Relaxed structures from a DFT study of Cr at the Σ11 (113)[1-10] symmetric tilt grain boundary in fcc Cu

They can include metastable forms and reference structures, such as a clean host or a free molecule. Learned potentials proposed many of the starting structures, and made any amorphous part.

A periodic cell (CrCu175, net moment 4.1 μB), relaxed in r2SCAN with the first 24 atoms held:
176
Lattice="5.0567 -8.3857 0 5.0567 8.3857 0 0 0 24.0057" pbc="T T T"
Cu 5.689 -6.271 0
Cu 1.896 -2.078 0
Cu 4.424 -2.078 0
Cu 6.953 -2.078 0
Cu 3.16 2.115 0
Cu 5.689 2.115 0
Cu 8.217 2.115 0
Cu 4.424 6.308 0
Cu 3.16 -3.997 1.195
Cu 5.689 -3.997 1.195
Cu 1.896 0.196 1.195
Cu 4.425 0.196 1.195
Cu 6.953 0.196 1.195
Cu 9.481 0.196 1.195
Cu 3.16 4.389 1.195
Cu 5.689 4.389 1.195
Cu 3.16 -3.997 22.811
Cu 5.689 -3.997 22.811
Cu 1.896 0.196 22.811
Cu 4.425 0.196 22.811
Cu 6.953 0.196 22.811
Cu 9.481 0.196 22.811
Cu 3.16 4.389 22.811
Cu 5.689 4.389 22.811
Cu 4.427 -5.914 2.201
Cu 3.163 -1.721 2.2
Cu 5.691 -1.722 2.201
Cu 8.219 -1.721 2.201
Cu 1.899 2.472 2.201
Cu 4.427 2.472 2.201
Cu 6.956 2.472 2.201
Cu 5.691 6.664 2.2
Cu 4.43 -3.623 3.325
Cu 6.957 -3.623 3.325
Cu 0.637 0.57 3.323
Cu 3.165 0.57 3.324
Cu 5.694 0.569 3.32
Cu 8.222 0.569 3.324
Cu 4.428 4.762 3.324
Cu 6.958 4.762 3.324
Cu 5.697 -5.534 4.372
Cu 1.905 -1.342 4.367
Cu 4.434 -1.342 4.369
Cu 6.96 -1.342 4.37
Cu 3.167 2.852 4.37
Cu 5.697 2.852 4.367
Cu 8.227 2.852 4.37
Cu 4.432 7.044 4.367
Cu 3.173 -3.242 5.468
Cu 5.699 -3.242 5.471
Cu 1.908 0.951 5.465
Cu 4.439 0.95 5.461
Cu 6.961 0.95 5.462
Cu 9.491 0.95 5.465
Cu 3.169 5.144 5.468
Cu 5.699 5.144 5.465
Cu 4.439 -5.148 6.529
Cu 6.967 -5.147 6.529
Cu 0.646 -0.958 6.519
Cu 3.178 -0.958 6.522
Cu 5.703 -0.957 6.528
Cu 8.229 -0.957 6.523
Cu 4.44 3.237 6.521
Cu 6.966 3.236 6.521
Cu 5.706 -7.05 7.612
Cu 1.915 -2.858 7.617
Cu 4.443 -2.856 7.63
Cu 6.969 -2.856 7.63
Cu 3.185 1.335 7.609
Cu 5.706 1.333 7.62
Cu 8.227 1.335 7.611
Cu 4.441 5.528 7.618
Cu 3.175 -4.764 8.668
Cu 5.709 -4.77 8.683
Cu 1.917 -0.578 8.657
Cu 4.444 -0.573 8.675
Cu 6.974 -0.573 8.675
Cu 9.501 -0.577 8.658
Cu 3.186 3.621 8.668
Cu 5.709 3.611 8.664
Cu 4.434 -6.677 9.763
Cu 3.177 -2.465 9.795
Cu 5.712 -2.472 9.8
Cu 8.247 -2.465 9.794
Cu 1.933 1.707 9.762
Cu 4.452 1.716 9.791
Cu 6.971 1.717 9.792
Cu 5.712 5.887 9.778
Cu 4.433 -4.381 10.802
Cu 6.992 -4.381 10.801
Cu 0.656 -0.259 10.784
Cu 3.173 -0.189 10.81
Cu 5.711 -0.199 10.808
Cu 8.25 -0.189 10.81
Cu 4.455 3.993 10.804
Cu 6.971 3.994 10.804
Cr 5.72 -6.37 12.004
Cu 1.928 -2.133 12.004
Cu 4.451 -2.11 12.004
Cu 6.986 -2.11 12.003
Cu 3.235 2.09 12.003
Cu 5.721 2.071 12.004
Cu 8.206 2.091 12.004
Cu 4.453 6.252 12.003
Cu 4.439 -4.38 13.205
Cu 6.998 -4.381 13.205
Cu 0.663 -0.259 13.223
Cu 3.18 -0.189 13.197
Cu 5.72 -0.199 13.198
Cu 8.258 -0.188 13.197
Cu 4.461 3.994 13.202
Cu 6.977 3.994 13.203
Cu 4.439 -6.678 14.244
Cu 3.181 -2.465 14.212
Cu 5.717 -2.472 14.206
Cu 8.251 -2.465 14.212
Cu 1.938 1.707 14.245
Cu 4.457 1.717 14.216
Cu 6.976 1.717 14.216
Cu 5.716 5.888 14.229
Cu 3.18 -4.764 15.338
Cu 5.714 -4.77 15.323
Cu 1.922 -0.577 15.349
Cu 4.449 -0.572 15.331
Cu 6.979 -0.572 15.331
Cu 9.505 -0.577 15.349
Cu 3.19 3.621 15.339
Cu 5.713 3.612 15.343
Cu 5.71 -7.049 16.394
Cu 1.918 -2.858 16.388
Cu 4.447 -2.856 16.376
Cu 6.972 -2.856 16.376
Cu 3.189 1.335 16.396
Cu 5.71 1.333 16.386
Cu 8.231 1.335 16.396
Cu 4.444 5.528 16.388
Cu 4.442 -5.147 17.477
Cu 6.97 -5.147 17.477
Cu 0.649 -0.958 17.488
Cu 3.181 -0.958 17.485
Cu 5.706 -0.957 17.479
Cu 8.231 -0.958 17.484
Cu 4.443 3.237 17.486
Cu 6.97 3.236 17.486
Cu 3.176 -3.241 18.538
Cu 5.702 -3.242 18.534
Cu 1.91 0.95 18.541
Cu 4.441 0.951 18.544
Cu 6.963 0.951 18.544
Cu 9.494 0.951 18.541
Cu 3.172 5.144 18.537
Cu 5.702 5.144 18.541
Cu 5.698 -5.534 19.635
Cu 1.907 -1.342 19.639
Cu 4.436 -1.342 19.637
Cu 6.962 -1.342 19.637
Cu 3.169 2.852 19.636
Cu 5.699 2.852 19.64
Cu 8.228 2.851 19.636
Cu 4.434 7.043 19.639
Cu 4.431 -3.623 20.681
Cu 6.958 -3.623 20.681
Cu 0.638 0.569 20.682
Cu 3.166 0.569 20.682
Cu 5.695 0.569 20.686
Cu 8.223 0.569 20.682
Cu 4.429 4.762 20.682
Cu 6.96 4.762 20.682
Cu 4.427 -5.914 21.804
Cu 3.163 -1.721 21.805
Cu 5.691 -1.721 21.805
Cu 8.219 -1.722 21.805
Cu 1.899 2.472 21.804
Cu 4.427 2.472 21.805
Cu 6.956 2.472 21.805
Cu 5.691 6.664 21.806

A periodic cell (CrCu175, net moment 4 μB), relaxed in r2SCAN with the first 24 atoms held:
176
Lattice="5.0567 -8.3857 0 5.0567 8.3857 0 0 0 24.0057" pbc="T T T"
Cu 5.689 -6.271 0
Cu 1.896 -2.078 0
Cu 4.424 -2.078 0
Cu 6.953 -2.078 0
Cu 3.16 2.115 0
Cu 5.689 2.115 0
Cu 8.217 2.115 0
Cu 4.424 6.308 0
Cu 3.16 -3.997 1.195
Cu 5.689 -3.997 1.195
Cu 1.896 0.196 1.195
Cu 4.425 0.196 1.195
Cu 6.953 0.196 1.195
Cu 9.481 0.196 1.195
Cu 3.16 4.389 1.195
Cu 5.689 4.389 1.195
Cu 3.16 -3.997 22.811
Cu 5.689 -3.997 22.811
Cu 1.896 0.196 22.811
Cu 4.425 0.196 22.811
Cu 6.953 0.196 22.811
Cu 9.481 0.196 22.811
Cu 3.16 4.389 22.811
Cu 5.689 4.389 22.811
Cu 4.428 -5.913 2.201
Cu 3.163 -1.721 2.2
Cu 5.692 -1.721 2.201
Cu 8.219 -1.721 2.201
Cu 1.899 2.473 2.202
Cu 4.426 2.473 2.201
Cu 6.956 2.474 2.2
Cu 5.691 6.665 2.199
Cu 4.431 -3.621 3.325
Cu 6.958 -3.621 3.327
Cu 0.636 0.571 3.323
Cu 3.166 0.572 3.322
Cu 5.696 0.571 3.319
Cu 8.22 0.571 3.32
Cu 4.428 4.765 3.325
Cu 6.957 4.765 3.323
Cu 5.697 -5.53 4.372
Cu 1.904 -1.339 4.365
Cu 4.435 -1.339 4.368
Cu 6.961 -1.339 4.372
Cu 3.168 2.856 4.372
Cu 5.697 2.855 4.366
Cu 8.225 2.855 4.366
Cu 4.431 7.046 4.369
Cu 3.171 -3.237 5.464
Cu 5.701 -3.237 5.473
Cu 1.908 0.957 5.46
Cu 4.443 0.954 5.455
Cu 6.964 0.953 5.464
Cu 9.486 0.954 5.457
Cu 3.171 5.148 5.473
Cu 5.7 5.148 5.464
Cu 4.434 -5.141 6.522
Cu 6.967 -5.146 6.535
Cu 0.649 -0.951 6.518
Cu 3.173 -0.952 6.518
Cu 5.702 -0.949 6.529
Cu 8.233 -0.949 6.529
Cu 4.444 3.244 6.522
Cu 6.968 3.237 6.52
Cu 5.691 -7.049 7.599
Cu 1.913 -2.867 7.617
Cu 4.432 -2.84 7.621
Cu 6.97 -2.842 7.627
Cu 3.192 1.335 7.598
Cu 5.71 1.34 7.62
Cu 8.229 1.341 7.62
Cu 4.451 5.547 7.621
Cu 3.176 -4.768 8.672
Cu 5.692 -4.737 8.662
Cu 1.917 -0.605 8.665
Cu 4.438 -0.567 8.677
Cu 6.972 -0.567 8.677
Cu 9.507 -0.567 8.678
Cu 3.196 3.648 8.662
Cu 5.712 3.617 8.672
Cu 4.415 -6.676 9.802
Cu 3.184 -2.495 9.801
Cu 5.705 -2.466 9.8
Cu 8.245 -2.466 9.8
Cr 1.92 1.722 9.807
Cu 4.48 1.708 9.801
Cu 6.976 1.712 9.801
Cu 5.711 5.89 9.801
Cu 4.455 -4.411 10.812
Cu 6.974 -4.347 10.83
Cu 0.635 -0.24 10.827
Cu 3.203 -0.241 10.827
Cu 5.718 -0.209 10.819
Cu 8.234 -0.207 10.818
Cu 4.438 3.974 10.811
Cu 6.975 3.978 10.815
Cu 5.706 -6.317 12.042
Cu 1.926 -2.138 12.011
Cu 4.461 -2.144 12.015
Cu 6.983 -2.106 12.02
Cu 3.204 2.066 12.041
Cu 5.724 2.062 12.015
Cu 8.244 2.063 12.016
Cu 4.447 6.24 12.015
Cu 4.45 -4.403 13.209
Cu 6.985 -4.399 13.209
Cu 0.663 -0.211 13.21
Cu 3.19 -0.212 13.211
Cu 5.716 -0.207 13.21
Cu 8.251 -0.208 13.21
Cu 4.461 3.982 13.209
Cu 6.983 3.982 13.206
Cu 4.448 -6.678 14.229
Cu 3.187 -2.484 14.216
Cu 5.717 -2.486 14.216
Cu 8.245 -2.485 14.216
Cu 1.924 1.707 14.223
Cu 4.458 1.707 14.229
Cu 6.981 1.708 14.218
Cu 5.718 5.902 14.215
Cu 3.184 -4.773 15.34
Cu 5.713 -4.774 15.338
Cu 1.921 -0.581 15.342
Cu 4.449 -0.582 15.34
Cu 6.978 -0.582 15.339
Cu 9.506 -0.583 15.34
Cu 3.186 3.612 15.338
Cu 5.715 3.613 15.341
Cu 5.709 -7.056 16.387
Cu 1.917 -2.861 16.385
Cu 4.445 -2.862 16.384
Cu 6.973 -2.862 16.385
Cu 3.182 1.33 16.387
Cu 5.712 1.331 16.389
Cu 8.236 1.33 16.389
Cu 4.445 5.523 16.384
Cu 4.442 -5.154 17.483
Cu 6.97 -5.154 17.482
Cu 0.649 -0.962 17.485
Cu 3.178 -0.961 17.485
Cu 5.706 -0.961 17.484
Cu 8.235 -0.961 17.484
Cu 4.442 3.232 17.483
Cu 6.97 3.233 17.485
Cu 3.174 -3.245 18.539
Cu 5.702 -3.245 18.538
Cu 1.91 0.948 18.539
Cu 4.438 0.947 18.54
Cu 6.966 0.947 18.543
Cu 9.495 0.947 18.539
Cu 3.174 5.14 18.538
Cu 5.702 5.141 18.539
Cu 5.699 -5.537 19.637
Cu 1.906 -1.344 19.638
Cu 4.435 -1.344 19.638
Cu 6.963 -1.344 19.637
Cu 3.17 2.849 19.637
Cu 5.698 2.849 19.638
Cu 8.227 2.849 19.638
Cu 4.434 7.041 19.638
Cu 4.43 -3.625 20.682
Cu 6.959 -3.625 20.681
Cu 0.638 0.568 20.682
Cu 3.166 0.568 20.682
Cu 5.694 0.567 20.683
Cu 8.223 0.567 20.683
Cu 4.43 4.76 20.682
Cu 6.959 4.761 20.682
Cu 4.427 -5.914 21.805
Cu 3.163 -1.722 21.805
Cu 5.692 -1.722 21.806
Cu 8.219 -1.722 21.805
Cu 1.899 2.471 21.805
Cu 4.427 2.471 21.805
Cu 6.955 2.471 21.805
Cu 5.691 6.664 21.805

A periodic cell (CrCu175, net moment 4 μB), relaxed in r2SCAN with the first 24 atoms held:
176
Lattice="5.0567 -8.3857 0 5.0567 8.3857 0 0 0 24.0057" pbc="T T T"
Cu 5.689 -6.271 0
Cu 1.896 -2.078 0
Cu 4.424 -2.078 0
Cu 6.953 -2.078 0
Cu 3.16 2.115 0
Cu 5.689 2.115 0
Cu 8.217 2.115 0
Cu 4.424 6.308 0
Cu 3.16 -3.997 1.195
Cu 5.689 -3.997 1.195
Cu 1.896 0.196 1.195
Cu 4.425 0.196 1.195
Cu 6.953 0.196 1.195
Cu 9.481 0.196 1.195
Cu 3.16 4.389 1.195
Cu 5.689 4.389 1.195
Cu 3.16 -3.997 22.811
Cu 5.689 -3.997 22.811
Cu 1.896 0.196 22.811
Cu 4.425 0.196 22.811
Cu 6.953 0.196 22.811
Cu 9.481 0.196 22.811
Cu 3.16 4.389 22.811
Cu 5.689 4.389 22.811
Cu 4.425 -5.914 2.196
Cu 3.163 -1.721 2.2
Cu 5.692 -1.72 2.202
Cu 8.22 -1.721 2.203
Cu 1.899 2.472 2.199
Cu 4.428 2.472 2.199
Cu 6.958 2.472 2.196
Cu 5.69 6.666 2.202
Cu 4.429 -3.62 3.322
Cu 6.958 -3.62 3.327
Cu 0.635 0.57 3.324
Cu 3.165 0.571 3.321
Cu 5.696 0.571 3.324
Cu 8.222 0.571 3.327
Cu 4.429 4.766 3.327
Cu 6.958 4.765 3.322
Cu 5.69 -5.533 4.358
Cu 1.904 -1.339 4.367
Cu 4.433 -1.338 4.366
Cu 6.963 -1.338 4.375
Cu 3.169 2.856 4.362
Cu 5.704 2.853 4.356
Cu 8.225 2.852 4.366
Cu 4.432 7.047 4.376
Cu 3.171 -3.243 5.462
Cu 5.695 -3.234 5.465
Cu 1.909 0.955 5.46
Cu 4.434 0.954 5.46
Cu 6.963 0.958 5.472
Cu 9.494 0.958 5.472
Cu 3.171 5.145 5.48
Cu 5.705 5.151 5.466
Cu 6.95 -5.151 6.501
Cu 4.434 -5.145 6.523
Cu 3.175 -0.967 6.52
Cu 0.654 -0.938 6.525
Cu 5.695 -0.939 6.525
Cu 8.231 -0.942 6.53
Cu 4.455 3.233 6.5
Cu 6.971 3.24 6.523
Cu 5.712 -7.041 7.634
Cu 1.918 -2.856 7.623
Cu 4.437 -2.855 7.623
Cu 6.953 -2.826 7.615
Cu 3.178 1.299 7.613
Cu 5.698 1.344 7.633
Cu 8.233 1.343 7.631
Cu 4.458 5.559 7.615
Cu 3.18 -4.77 8.676
Cu 5.678 -4.767 8.679
Cu 1.913 -0.588 8.68
Cu 4.447 -0.588 8.681
Cu 6.972 -0.565 8.68
Cu 9.501 -0.566 8.68
Cr 3.18 3.615 8.687
Cu 5.739 3.617 8.678
Cu 4.444 -6.675 9.81
Cu 3.184 -2.488 9.801
Cu 5.717 -2.49 9.801
Cu 8.239 -2.453 9.825
Cu 1.902 1.684 9.823
Cu 4.464 1.684 9.823
Cu 6.979 1.71 9.81
Cu 5.707 5.895 9.8
Cu 4.438 -4.404 10.819
Cu 0.644 -0.226 10.82
Cu 3.183 -0.22 10.815
Cu 5.721 -0.226 10.82
Cu 8.239 -0.192 10.827
Cu 4.478 3.989 10.849
Cu 6.987 3.981 10.819
Cu 6.947 -4.395 10.85
Cu 5.716 -6.327 12.018
Cu 1.924 -2.132 12.008
Cu 4.455 -2.132 12.008
Cu 6.985 -2.128 12.023
Cu 3.191 2.07 12.007
Cu 5.723 2.058 12.019
Cu 8.248 2.069 12.021
Cu 4.452 6.257 12.023
Cu 4.459 -4.401 13.208
Cu 6.987 -4.404 13.229
Cu 0.664 -0.21 13.207
Cu 3.191 -0.208 13.203
Cu 5.718 -0.21 13.208
Cu 8.248 -0.208 13.212
Cu 4.452 3.982 13.228
Cu 6.979 3.985 13.207
Cu 4.453 -6.677 14.218
Cu 3.188 -2.483 14.212
Cu 5.716 -2.483 14.217
Cu 8.245 -2.482 14.224
Cu 1.925 1.707 14.216
Cu 4.451 1.707 14.217
Cu 6.98 1.709 14.218
Cu 5.717 5.903 14.216
Cu 3.185 -4.772 15.336
Cu 5.711 -4.775 15.345
Cu 1.922 -0.581 15.338
Cu 4.448 -0.581 15.338
Cu 6.976 -0.579 15.341
Cu 9.507 -0.579 15.341
Cu 3.185 3.61 15.35
Cu 5.716 3.611 15.345
Cu 5.71 -7.055 16.385
Cu 1.917 -2.861 16.383
Cu 4.444 -2.862 16.383
Cu 6.972 -2.862 16.386
Cu 3.181 1.33 16.385
Cu 5.709 1.331 16.386
Cu 8.238 1.332 16.384
Cu 4.447 5.524 16.386
Cu 4.44 -5.154 17.484
Cu 6.97 -5.154 17.486
Cu 0.65 -0.961 17.484
Cu 3.178 -0.961 17.482
Cu 5.705 -0.961 17.483
Cu 8.234 -0.96 17.482
Cu 4.442 3.232 17.487
Cu 6.972 3.232 17.485
Cu 3.173 -3.244 18.537
Cu 5.701 -3.245 18.539
Cu 1.91 0.947 18.539
Cu 4.437 0.948 18.539
Cu 6.966 0.948 18.539
Cu 9.494 0.948 18.539
Cu 3.173 5.141 18.539
Cu 5.703 5.141 18.539
Cu 5.698 -5.537 19.638
Cu 1.906 -1.344 19.638
Cu 4.434 -1.344 19.637
Cu 6.963 -1.344 19.637
Cu 3.17 2.849 19.639
Cu 5.699 2.849 19.638
Cu 8.227 2.849 19.639
Cu 4.434 7.042 19.637
Cu 4.43 -3.625 20.682
Cu 6.958 -3.625 20.682
Cu 0.638 0.567 20.682
Cu 3.166 0.568 20.683
Cu 5.694 0.567 20.682
Cu 8.223 0.568 20.682
Cu 4.43 4.761 20.682
Cu 6.959 4.761 20.682
Cu 4.428 -5.915 21.805
Cu 3.163 -1.721 21.806
Cu 5.691 -1.722 21.805
Cu 8.22 -1.722 21.805
Cu 1.899 2.471 21.805
Cu 4.427 2.471 21.806
Cu 6.955 2.471 21.805
Cu 5.691 6.664 21.805

A periodic cell (CrCu175, net moment 4.1 μB), relaxed in r2SCAN with the first 24 atoms held:
176
Lattice="5.0567 -8.3857 0 5.0567 8.3857 0 0 0 24.0057" pbc="T T T"
Cu 5.689 -6.271 0
Cu 1.896 -2.078 0
Cu 4.424 -2.078 0
Cu 6.953 -2.078 0
Cu 3.16 2.115 0
Cu 5.689 2.115 0
Cu 8.217 2.115 0
Cu 4.424 6.308 0
Cu 3.16 -3.997 1.195
Cu 5.689 -3.997 1.195
Cu 1.896 0.196 1.195
Cu 4.425 0.196 1.195
Cu 6.953 0.196 1.195
Cu 9.481 0.196 1.195
Cu 3.16 4.389 1.195
Cu 5.689 4.389 1.195
Cu 3.16 -3.997 22.811
Cu 5.689 -3.997 22.811
Cu 1.896 0.196 22.811
Cu 4.425 0.196 22.811
Cu 6.953 0.196 22.811
Cu 9.481 0.196 22.811
Cu 3.16 4.389 22.811
Cu 5.689 4.389 22.811
Cu 4.428 -5.913 2.2
Cu 3.163 -1.72 2.201
Cu 5.692 -1.72 2.201
Cu 8.219 -1.72 2.201
Cu 1.899 2.473 2.201
Cu 4.426 2.472 2.2
Cu 6.955 2.472 2.197
Cu 5.691 6.665 2.201
Cu 4.431 -3.62 3.324
Cu 6.958 -3.62 3.325
Cu 0.636 0.572 3.323
Cu 3.165 0.571 3.323
Cu 5.694 0.571 3.324
Cu 8.221 0.571 3.324
Cu 4.428 4.765 3.324
Cu 6.958 4.765 3.323
Cu 5.697 -5.531 4.368
Cu 1.904 -1.338 4.368
Cu 4.434 -1.338 4.37
Cu 6.961 -1.339 4.372
Cu 3.168 2.855 4.369
Cu 5.698 2.854 4.362
Cu 8.225 2.854 4.362
Cu 4.431 7.048 4.37
Cu 3.172 -3.237 5.464
Cu 5.701 -3.236 5.471
Cu 1.907 0.956 5.464
Cu 4.437 0.955 5.466
Cu 6.964 0.954 5.468
Cu 9.49 0.955 5.466
Cu 5.699 5.149 5.464
Cu 3.17 5.15 5.471
Cu 4.434 -5.145 6.514
Cu 6.967 -5.14 6.522
Cu 0.646 -0.95 6.521
Cu 3.175 -0.95 6.521
Cu 5.705 -0.951 6.53
Cu 8.23 -0.952 6.53
Cu 4.444 3.241 6.513
Cu 6.968 3.238 6.513
Cu 5.708 -7.042 7.615
Cu 1.913 -2.854 7.612
Cu 6.97 -2.853 7.638
Cu 4.439 -2.847 7.619
Cu 3.176 1.343 7.615
Cu 5.705 1.343 7.625
Cu 8.236 1.343 7.625
Cu 4.445 5.537 7.62
Cu 3.173 -4.764 8.656
Cu 5.696 -4.765 8.659
Cu 1.916 -0.579 8.662
Cu 4.436 -0.556 8.668
Cu 6.973 -0.561 8.675
Cu 9.509 -0.555 8.667
Cu 3.193 3.62 8.658
Cu 5.716 3.622 8.656
Cu 4.456 -6.662 9.801
Cu 3.175 -2.471 9.787
Cu 5.691 -2.444 9.787
Cu 8.259 -2.445 9.787
Cu 1.92 1.688 9.783
Cu 4.438 1.723 9.8
Cu 6.975 1.724 9.797
Cu 5.719 5.914 9.787
Cu 4.395 -4.395 10.794
Cu 0.655 -0.214 10.809
Cu 3.183 -0.214 10.81
Cu 5.706 -0.186 10.81
Cu 8.244 -0.186 10.81
Cu 4.501 3.989 10.793
Cu 6.977 3.991 10.8
Cr 6.976 -4.374 10.866
Cu 5.709 -6.356 12.024
Cu 1.927 -2.135 12.002
Cu 4.463 -2.134 11.999
Cu 6.981 -2.058 12.032
Cu 3.201 2.031 12.024
Cu 5.723 2.072 12.008
Cu 8.244 2.072 12.008
Cu 4.447 6.252 11.998
Cu 4.477 -4.406 13.188
Cu 0.663 -0.228 13.205
Cu 3.192 -0.227 13.205
Cu 5.71 -0.19 13.206
Cu 8.259 -0.191 13.205
Cu 4.433 3.98 13.188
Cu 6.983 3.985 13.192
Cu 6.984 -4.411 13.299
Cu 4.456 -6.676 14.22
Cu 3.19 -2.495 14.207
Cu 5.712 -2.477 14.214
Cu 8.25 -2.476 14.214
Cu 1.925 1.69 14.227
Cu 4.45 1.71 14.22
Cu 6.982 1.715 14.212
Cu 5.715 5.891 14.207
Cu 3.186 -4.773 15.328
Cu 1.921 -0.591 15.338
Cu 4.447 -0.582 15.337
Cu 6.978 -0.577 15.331
Cu 9.509 -0.582 15.337
Cu 5.714 3.612 15.328
Cu 5.701 -4.779 15.363
Cu 3.198 3.607 15.365
Cu 5.709 -7.061 16.39
Cu 1.917 -2.865 16.38
Cu 4.442 -2.861 16.381
Cu 6.973 -2.862 16.38
Cu 3.182 1.325 16.39
Cu 5.711 1.332 16.381
Cu 8.238 1.331 16.381
Cu 4.449 5.524 16.382
Cu 4.436 -5.156 17.488
Cu 6.97 -5.158 17.489
Cu 0.65 -0.964 17.484
Cu 3.178 -0.963 17.484
Cu 5.707 -0.961 17.479
Cu 8.234 -0.961 17.479
Cu 4.449 3.23 17.489
Cu 6.971 3.233 17.478
Cu 3.173 -3.246 18.538
Cu 5.701 -3.246 18.536
Cu 1.91 0.944 18.542
Cu 4.439 0.946 18.539
Cu 6.967 0.948 18.536
Cu 9.493 0.946 18.539
Cu 3.174 5.14 18.536
Cu 5.703 5.14 18.538
Cu 5.698 -5.538 19.639
Cu 1.906 -1.346 19.639
Cu 4.436 -1.345 19.637
Cu 6.963 -1.344 19.635
Cu 3.171 2.848 19.639
Cu 5.701 2.848 19.639
Cu 8.225 2.848 19.638
Cu 4.434 7.041 19.637
Cu 4.43 -3.626 20.681
Cu 6.959 -3.625 20.68
Cu 0.637 0.566 20.683
Cu 3.167 0.567 20.683
Cu 5.695 0.567 20.682
Cu 8.223 0.567 20.682
Cu 4.431 4.76 20.681
Cu 6.959 4.76 20.681
Cu 4.427 -5.915 21.805
Cu 3.163 -1.722 21.805
Cu 5.692 -1.722 21.804
Cu 8.22 -1.722 21.804
Cu 1.899 2.471 21.805
Cu 4.428 2.471 21.805
Cu 6.956 2.47 21.807
Cu 5.691 6.663 21.805
